Computed values

Task: estimate the DFT-HSE06 result for Al8P5Sb3 (Amm2).
Answer: unit-cell edge length a 4.052 Å, b-axis lattice constant 8.114 Å, unit-cell parameter c 22.87 Å, ρ 3.251 g/cm³ and average nearest-neighbor distance 2.448 Å

Q: What does SCAN+rVV10 give for NiW (No. 221)?
A: The mean density of states in a window of roughly ±0.2 eV centred on E_F is 1.304 states/eV per atom and the average Fermi velocity is 3.245 10⁵ m/s.

Task: estimate the DFT-PBEsol result for pyrite-type PtP2 (Pa-3) (remark: doubtful).
Answer: electron effective mass m* 0.24 mₑ

Q: What does DFT-PBEsol give for Sr2NiO4 (No. 139) (no spin)?
A: The mean density of states in a window of roughly ±0.4 eV centred on E_F is 1.131 states/eV per atom and the ΔE relative to the ferromagnetic (FM) start is 11.36 meV per Ni atom.

Q: What does DFT (LDA) give for B20 PtAl?
A: The mean density of states in a window of roughly ±0.2 eV centred on E_F is 0.224 states/eV per atom.

Task: estimate the rMS-RPBEl result for Fe7Ga (No. 139).
Answer: mean density of states in a window of roughly ±0.2 eV centred on E_F 0.524 states/eV per atom, spin polarisation in the vicinity of the Fermi level -3.50 % and maximum local spin moment 2.423 μB

Task: estimate the DFT-r2SCAN result for BaAl2O4 (P6322) (+1.2% biaxial strain in the (0001) plane) (remark: doubtful).
Answer: hole eff. mass (directional harmonic avg.) 2.857 mₑ

Q: What does DFT-PBEsol give for Ag5NiSn2 (R3m) (on the lattice of Cu5NiSn2)?
A: The computed band gap is 0.00 eV.